DFT results

Compound, Space group, System, Functional, Result
Mg6Se5S, C2/m, -, r2SCAN+rVV10, shear elastic modulus 49 GPa; elastic modulus 120 GPa
MnFe5, Amm2, (015) surface, DFT (r2SCAN), surface energy γ 2.14 J/m²
Rb3Ag3P2, R-3m, -, r2SCAN+rVV10, shear elastic modulus 12 GPa; elastic modulus 31 GPa
Ba2HfTiO6, P4mm, "gap: HSE06, wavelength: 532, pitch: 239, height: 266", "r2SCAN with the gap of HSE06, with independent particles", "thin-film refractive index (n) at λ = 532 nm 2.16; k (film, λ = 532 nm) 0.00"
Ti3CBi, Cmcm, -, DFT (r2SCAN), B_0 120 GPa
tetragonal CdIn4Sb4S, I-4, -, r2SCAN+rVV10, B_0 47 GPa
tetragonal Th2Sb3Se, P4mm, -, DFT (r2SCAN), square root of the Fermi-surface average of v_F² 10.18 10⁵ m/s; Drude plasma frequency for E ∥ a 5.58 eV; intraband plasma frequency for b-axis polarisation 5.58 eV; ω_p (E ∥ c) 0.88 eV
rhombohedral Cd4TeS3, R3m, -, r2SCAN+rVV10, computed E_g 0.21 eV
monoclinic Ag2HgGeS4, Pc, -, r2SCAN+rVV10, lowest phonon frequency among zone-center optical and cell-doubling modes (dispersion-corrected r2SCAN) 16 1/cm
tetragonal Ga2SbS4, P4/nnc, -, r2SCAN+rVV10, "κ_lat along the a axis at room temperature from the phonon Boltzmann equation in r2SCAN 2.76 W m-1 K-1; lattice thermal conductivity along the b axis at room temperature (BTE, r2SCAN) 2.76 W m-1 K-1; r2SCAN BTE lattice thermal conductivity along c at room temperature 4.88 W m-1 K-1; mean free path above which phonons carry half of the heat at room temperature (Boltzmann transport, r²SCAN) 59.2 nm; isotopically pure average lattice thermal conductivity at room temperature (r2SCAN, BTE) 3.51 W m-1 K-1; r2SCAN BTE 4ph share of heat-carrying phonon scattering at room temperature 6.0 %"
orthorhombic zinc beryllium oxide (Zn2BeO3), Cmc21, -, hybrid DFT (HSE06), hole Fermi surface complexity factor (HSE06) 1.4; HSE06 hole effective mass along the lightest direction 1.43 m₀; m_h* in the heaviest direction (HSE06) 3.28 m₀; smallest HSE06 direct gap between the top two valence bands near the band edge 0.01 eV; assured p-type complexity factor at the HSE06 level 1.4; assured HSE06 hole DOS effective mass 2.34 m₀
orthorhombic Cu2CoTeO6, I212121, -, hybrid DFT (HSE06), computed E_g 2.80 eV